Calculated properties

Sc2InY3N6 (space group P-3m1, trigonal) | DFT-PBEsol | ΔHf: -1.6 eV per atom